3C-SiC (F$\bar{4}$3m, No. 216) | PET-MAD-S 1.6 (machine-learned potential) | bulk modulus: 204 GPa; vs observed: bulk modulus 224 GPa (β (cubic))
Ni$_6$AuCu$_2$Sn$_3$ (P$\bar{3}$m1, No. 164) | MACE-MPA-0 (machine-learned potential) | bulk modulus: 153 GPa